According to HISS, the Ti_Si defect in beta-Si3N4 (space group P63/m, hexagonal) (M_tot = 1 μ_B at q = -1, M_tot = 2 μ_B at q = -2) (remark: such barriers missed their lab check, and real ones can be far lower) has a classical thermal barrier for electron capture from the 1D configuration-coordinate model, starting charge state -1 of 0.00 eV and a Marcus activation energy for electron capture by the defect in charge state -1 of 0.00 eV.
According to RPBE//rev-vdW-DF2, cyclo[C(CH2CH3)CHCH(O)CHCH](ads) + O(ads) → cyclo[C(CHCH3)CHCH(O)CHCH](ads) + OH(ads) on Ru(10-11) (remark: not checked against measurements) has an energy of reaction with all species adsorbed separately of 0.23 eV.
According to rev-vdW-DF2//r2SCAN+rVV10, the reaction SnH4(g) → SnH3* + H* (dissociative adsorption) at two top atoms that surface each other across a trough (bare Si and bare Si) on otherwise hydrogen-covered silicon (110) surface (cell cross-section 1.25 nm² parallel to the surface) (remark: not checked against measurements) has an adsorption energy of the reactant before it reacts (negative values mean binding) of -0.21 eV and a reaction energy ΔE, separated reactants → product of -2.66 eV.
At the PBEsol on HSE06 geometries level, the Fe_Si defect in 4H-SiC (4H polytype, charge 0, spin 2, on the hexagonal site of Si, about Cs symmetry, nucleus: Si with 4 C at 1.86 to 1.89 Å, 3.09 Å from the atom with the most spin, the higher in isotropic coupling's size of 2 such) shows an atomic spin population (Voronoi partitioning) of 0.029 electrons.
According to r²SCAN, Co substituted for Si at the Σ3 (112)[1-10] STGB in cubic fluorite-type CoSi2 (antisite coverage of 1 atom per 1.04 nm²) (remark: not checked against measurements) has a min E_seg vs. substitutional solute in bulk CoSi2 (E_seg < 0: segregation favored) of -0.79 eV.
At the B2GP-PLYP-D3(BJ)//ωB97X-D3(BJ) level, gaseous Hf(NMe2)2(NEtMe) (name: bis(dimethylamido)(ethylmethylamido)hafnium) (remark: not checked against measurements; more diffuse functions might bind the anion more) shows an EA (adiabatic) of 0.20 eV and an anion vertical detachment energy of 0.27 eV.
At the transition-state theory on HSE06-D3(BJ)//r2SCAN+rVV10 level, the reaction O-H* + HfCl4 → O-HfCl3* + HCl at a full inhibitor layer of butylphosphonic acid (bound by BuPO3H2 + OH* → PC4H10O3* + H2O; 5.6 per nm²), less one molecule per cell, on Cu2O(100) with 5.6 bridging OH per nm² (a model of copper's native oxide) (1.43 nm² cell, gas at 10 Pa) (remark: not checked against measurements; from a constrained structure, not a true saddle; the reference layer relaxed to a lower form; the true top may be higher; with estimated vibrations) shows a kB T² d ln k/dT for the reaction from the adsorbed state at 250 °C of 1.21 eV, a log10 k_fwd (k_fwd in s⁻¹, adsorbed reactant) at 250 °C of 0.9 and a log10 of the fraction of impinging molecules that react at 250 °C of -10.9.
At the r2SCAN+rVV10 level, an unsupported 6-cation-layer (001) slab cleaved from ferroelectric o-ZrO2 (Pca21) (spontaneous polarization along c, (1×2) supercell, 1 O²⁻/53 Å² shifted from the − face to the + face) (remark: not checked against measurements; the k-mesh can miss a band edge) shows an IP of the P+ surface of 6.91 eV, an ionization potential of the negatively polarized surface of 7.51 eV, a χ (P⁺ surface) of 3.54 eV, a P− surface electron affinity of 4.15 eV and a calculated band gap (counting any surface states) of 3.37 eV.